At the r2SCAN+rVV10 level, the PtSSe/SnS2 heterobilayer (PtSSe on top, S-Pt-Se from the bottom) with the top layer slid 7/12 of the long cell diagonal from AbC CbA stacking (sites lettered from the bottom, anions in capitals, strained to a common lattice, AbC AcB is at 1/3) (remark: not checked against measurements) shows a stacking energy with respect to AbC AcB of 10.28 meV per unit cell, a perpendicular distance between facing atomic planes of neighbouring layers of 3.043 Å and a potential step (top vacuum minus bottom vacuum) of 568.2 mV.
At the rev-vdW-DF2 level, an antiparallel bilayer of CdI2-type ZnBr2 on ZrS2 midway between AbC AcB and AbC BaC stacking (sites lettered from the bottom, anions in capitals, strained to a common lattice) (remark: not checked against measurements; sensitive to the choice of valence shells) shows a stacking energy with respect to AbC AcB of 16.83 meV per unit cell and a perpendicular distance between facing atomic planes of neighbouring layers of 3.219 Å.
According to r2SCAN+rVV10, an antiparallel bilayer of CdBr2 with its top layer displaced by 5/12 of the long cell diagonal from AbC CbA stacking (sites lettered from the bottom, anions in capitals, AbC AcB is at 1/3) (remark: not checked against measurements) has a stacking energy with respect to AbC AcB of 7.90 meV per unit cell, a perpendicular distance between facing atomic planes of neighbouring layers of 3.257 Å and a potential step (top vacuum minus bottom vacuum) of -2.7 mV.
At the rev-vdW-DF2 level, MgCl2 on SnS2 (antiparallel heterobilayer, AbC BaC stacking) (sites lettered from the bottom, anions in capitals, strained to a common lattice) (remark: not checked against measurements) shows a stacking energy with respect to AbC AcB of 0.28 meV per unit cell, a perpendicular distance between facing atomic planes of neighbouring layers of 3.092 Å, a potential step (top vacuum minus bottom vacuum) of 112.9 mV, an ω_shear (rigid layers) of 18.7 cm⁻¹ and an interlayer breathing frequency ω_LB in the rigid-layer model of 37.8 cm⁻¹.
According to r2SCAN+rVV10, an antiparallel bilayer of CdI2-type PbBr2 midway between AbC AcB and AbC BaC stacking (sites lettered from the bottom, anions in capitals) (remark: not checked against measurements) has a stacking energy with respect to AbC AcB of 20.46 meV per unit cell and a perpendicular distance between facing atomic planes of neighbouring layers of 3.160 Å.
According to rev-vdW-DF2, a bilayer of HfSSe (Se-Hf-S from the bottom) on HfSSe (S-Hf-Se from the bottom) midway between AbC AcB and AbC BaC stacking (sites lettered from the bottom, anions in capitals) (remark: not checked against measurements; sensitive to the choice of valence shells) has a stacking energy with respect to AbC AcB of 13.49 meV per unit cell and a perpendicular distance between facing atomic planes of neighbouring layers of 3.206 Å.